Calculated properties

| crystal | system | theory | remark | log₁₀(p/bar) of the gas at 25 °C | log₁₀(p/bar) of the gas at 100 °C | log₁₀(p/bar) of the gas at 400 °C |
|---|---|---|---|---|---|---|
| one chlorine atom introduced into the amorphous Ta50N32O18 structure | average over structural realizations, fractional occupancy 0.5 at the lowest-energy site, at equilibrium in an ideal Cl2 atmosphere | r2SCAN | not checked against measurements; a cell of the glass isn't fully settled; a most stable site has a host atom moved to another place, and a lower one may have been missed; a learned potential made the glass | -52.0 | -39.7 | -18.0 |
| one chlorine atom introduced into the amorphous Ru80P20 structure | average over structural realizations, fractional occupancy 0.5 at the lowest-energy site, at equilibrium in an ideal Cl2 atmosphere | PBEsol on rescaled r²SCAN geometries | not checked against measurements; a most stable site has a host atom moved to another place, and a lower one may have been missed; a site's energy may be too low, if the glass itself settled; a learned potential made the glass | 59.2 | 49.2 | 31.3 |
| one chlorine atom introduced into the amorphous Ru37Ta37N26 structure | average over structural realizations, fractional occupancy 0.5 at the lowest-energy site, at equilibrium in an ideal Cl2 atmosphere | PBEsol on rescaled r²SCAN geometries | not checked against measurements; a most stable site has a host atom moved to another place, and a lower one may have been missed; a site's energy may be too low, if the glass itself settled; a learned potential made the glass | -3.7 | -1.1 | 3.3 |
| one chlorine atom introduced into the amorphous Ta75Si25 structure | average over structural realizations, fractional occupancy 0.5 at the lowest-energy site, at equilibrium in an ideal Cl2 atmosphere | RPBE on rescaled r²SCAN geometries | not checked against measurements; a most stable site has a host atom moved to another place, and a lower one may have been missed; the glass itself settled at a site, which makes this unsure; a learned potential made the glass | 49.7 | 41.6 | 27.3 |